Simulation summary

| Compound | Case | Functional | Greatest force pulling the SiF back [eV/Å] | Rise of the SiF at the greatest force [Å] | Angle of its flight from the normal (as the SiF comes clear) [degrees] | Kinetic energy of its lateral motion (as the SiF comes clear) [eV] | Kinetic energy of its rotation and vibration (as the SiF comes clear) [eV] | Kinetic energy of the slab (as the SiF comes clear) [eV] |
|---|---|---|---|---|---|---|---|---|
| initially bare Si(100), with buckled dimers (p(2×2)), then modified (added HF: 0.8 per nm²) | recoil ejection of SiF from the surface, kick along the outward normal to the group SiF as a whole, which has 3 Si-Si bonds to the surface and whose Si lies 1.49 Å below the highest atom, 1.18 nm² cell at 0 K, one trajectory after a recoil of 8.317 eV | r2SCAN molecular dynamics | 4.34 | 0.970 | 43 | 0.46 | 0.04 | 0.53 |